Computed values

Compound & Symmetry & Case & Method & Remark & Result \\
\hline
BaSnS3 & Pnma & (010) surface, 5.9 Å film & LDA & doubtful: it includes the strain energy of another functional's geometry & surface formation energy 0.73 J m⁻² \\
Zr5AgIn4 & P4/mmm & - & r²SCAN & - & DOS within ~0.2 eV of EF 0.598 states/eV per atom \\
TlAlI4 & P21/c & neutral I monovacancy (site 4 of 4), 24-atom cell, μi = μi(pure element) & HSE & - & energy of formation 2.65 eV \\
SrPbTe2 & P-31m & - & mBJ & - & calculated energy gap 1.14 eV \\
Ba2RuSnO6 & Fm-3m & neutral O monovacancy, supercell of 30 atoms & GGA-PBEsol & - & mean outward displacement of first-shell atoms from the defect site -0.047 Å; largest displacement of a host atom 0.175 Å \\
Al2B4SbAs5 & Cm & - & vdW-DF-C09 & - & DOS within ~0.4 eV of EF 0.158 states/eV per atom \\
ramsdellite titanium dioxide & Pnma & substitutional As impurity at the O site (site 1 of 2), substituted fraction x = 1/16 & DD-RSH-CAM & - & total spin moment ms of the cell 1 μB; maximum local spin moment 0.397 μB \\
MnCr2TaO8 & Cmmm & - & PET-OMat-S (machine-learned potential) & not the ground state & compression modulus 181 GPa \\
ZrTiSnS6 & P3m1 & - & LDA & - & calculated widest band gap in the vicinity of the Fermi level 0.354 eV; calculated E_LUMO − E_HOMO 0.354 eV \\
La6CoZn2 & P-62m & substitutional Cd impurity at the Zn site, substituted fraction x = 1/6 & r2SCAN+SOC & doubtful: it includes the strain energy of another functional's geometry & ΔE_sub -0.20 eV \\
BaRuP & P4/nmm & - & BEEF-vdW & - & DOS within ~0.4 eV of EF 0.600 states/eV per atom \\
Sc4IrPd3 & P4/mmm & - & GGA-PBEsol & - & DOS within ~0.4 eV of EF 0.667 states/eV per atom \\
CrSnO4 & I-4m2 & - & HSE & doubtful: it includes the strain energy of another functional's geometry & formation energy from the elements -1.65 eV/atom \\
(0001) InSn3 surface & P63/mmc & d_slab = 8.2 Å & HSE & doubtful: it includes the strain energy of another functional's geometry & surface formation energy 0.40 J m⁻² \\
VPd12 & Im-3 & substitutional Pt impurity at the Pd site, dopant: Pt, 4.17% & r²SCAN & - & DOS within ~0.4 eV of EF 1.192 states/eV per atom \\
Rb2ZnP2Se6 & P-1 & neutral Se monovacancy (site 3 of 6), supercell of 44 atoms & r²SCAN & - & calculated widest band gap in the vicinity of the Fermi level 1.927 eV; calculated E_LUMO − E_HOMO 1.927 eV \\
RaSnF6 & R-3 & neutral He interstitial, 24-atom cell, from the pure elements & r²SCAN & - & energy of formation 0.84 eV \\
Sr3Rh2Zn & R-3c & Ba substituting for Sr, 1 in 12 & r2SCAN+SOC & doubtful: it includes the strain energy of another functional's geometry & ΔE_sub 0.00 eV \\
Li2RaGeTe2Se2 & Fmm2 & - & MS0 & - & effective mass of electrons 0.40 m0 \\
Sr2CuGa & R3m & - & HISS & - & calculated energy gap 0.00 eV \\
(100) LaRhNiSnAs surface & P4/nmm & d_slab = 6.4 Å & PBEsol+DMFT & - & largest screened d-shell local moment in the paramagnetic phase 0.127 μB; largest instantaneous d-electron local moment 1.177 μB; QP mass enhancement 1.175 \\
Bi2O2ClBr & P4mm & 2D slab, 1-layer & vdW-DF-cx & doubtful & CBM depth below vacuum 4.88 eV \\
(010) BeHg4Te5 surface & Cm & d_slab = 6.7 Å & r2SCAN+D4 & doubtful: it includes the strain energy of another functional's geometry & surface formation energy 0.26 J m⁻² \\
NbWMo2 & Immm & (100) surface, 9.5 Å film & r2SCAN+SOC & - & DOS within ~0.2 eV of EF 0.900 states/eV per atom \\
(110) LaGa4Al surface & Cmcm & d_slab = 8.6 Å & r²SCAN & doubtful & DOS within ~0.2 eV of EF 0.245 states/eV per atom \\
BaAlSiF & P4/nmm & (100) surface, 4.2 Å film & r²SCAN & - & VBM depth below vacuum 3.82 eV \\
BeCd3O4 & Pmn21 & substitutional Bi impurity at the Cd site (site 2 of 2), substituted fraction x = 1/12 & HSE & doubtful: it includes the strain energy of another functional's geometry & ΔE_sub 1.47 eV \\
BiSb7O4S8 & I4mm & - & r2SCAN+D3(BJ) & doubtful: the gap is so narrow that the bands may be inverted & hole effective mass mh* harmonically averaged over directions 0.051 m0 \\
MgBrAt & C2/m & - & rVV10 & - & compression modulus 20 GPa \\
(0001) MgCoO3 surface & R-3 & d_slab = 13.5 Å & PBEsol+DMFT & - & calculated energy gap 0.00 eV \\
(101) TiAu2 surface & I4/mmm & d_slab = 6.3 Å & r²SCAN & - & work function φ 4.72 eV \\
(100) In3P2As surface & Pmn21 & d_slab = 4.2 Å & r²SCAN & - & surface formation energy 0.54 J m⁻² \\